First-principles data

Task: estimate the PBE+D3(BJ) result for SrSbSe$_3$ (R$\bar{3}$).
Answer: electron band mass 0.71 m₀

Task: estimate the DFT-PBE result for Sc4Fe2InAl (Pmmm) (-2.4% biaxial strain in the (010) plane).
Answer: lattice parameter a 3.140 angstrom, b lattice parameter 6.545 angstrom, c-axis length 6.834 angstrom, crystal density 5.124 g/cm³, average nearest-neighbor distance ⟨d$_{NN}$⟩ 2.761 angstrom and min. Fe–1NN distance 2.676 angstrom

Q: What does DFT-PBEsol give for intermetallic Fe$_5$Co$_4$Ni (Cmmm) (+2.4% biaxial strain parallel to (001), zero out-of-plane strain)?
A: The N(E) within ~0.2 eV of E$_F$ is 1.002 states/eV per atom, the spin polarization ratio near the Fermi energy is -70.61 %, the highest spin moment of any atom is 2.755 μ_B and the avg. in-plane stress (+ = tension) is 9.575 GPa.

Task: estimate the GW (G₀W₀@PBE) result for β-sodium disulfide (P6$_3$/mmc) (+1% strain along the [0001] axis, no transverse cell relaxation).
Answer: calculated direct gap E$_g$,dir 2.831 eV

Q: What does DFT-PBEsol give for Y2InGaO6 (R3)?
A: The ΔH$_f$ is -2.66 eV atom⁻¹.

Q: What does PET-OMAD-S+D3(BJ) (machine-learned potential) give for delafossite CuYO2 (R-3m)?
A: The atomic volume is 14.8 Å³ per atom.

Q: What does DFT-r2SCAN give for lead tin telluride (Pb$_3$SnTe$_4$) (Cmmm)?
A: The Θ$_D$ (elastic) is 192.6 K.

Task: estimate the DFT-PBE result for cubic nickel(II) oxide (-3% equibiaxial strain in (110)).
Answer: magnetic moment 0.84 Bohr magnetons per atom

Task: estimate the PBE+D3(BJ) result for ordered InTe$_{0.5}$Se$_{0.5}$ (Cm) (ordered, space group Cm, 48% unlike pairs).
Answer: atomic volume 32.4 Å³ per atom

Task: estimate the DFT-PBE result for intermetallic MnFeCo$_3$Ni$_3$ (P$\bar{4}$m2) (+2% biaxial strain parallel to (001), zero out-of-plane strain).
Answer: N(E) within ~0.2 eV of E$_F$ 1.064 states/eV per atom, spin polarization ratio near the Fermi energy -38.45 %, highest spin moment of any atom 3.098 μ_B, strain energy 9.316 meV per atom and avg. in-plane stress (+ = tension) 6.512 GPa

Q: What does DFT (LDA) give for barium manganese arsenide (BaMn$_2$As$_2$) (I4/mmm) (+1% equibiaxial strain in (001)) (remark: doubtful)?
A: The N(E) within ~0.2 eV of E$_F$ is 0.328 states/eV per atom.

Task: estimate the DFT-r2SCAN result for a nanosheet of Zn$_3$Pb$_2$SiCl$_{18}$.
Answer: conduction band minimum below the vacuum level 6.22 eV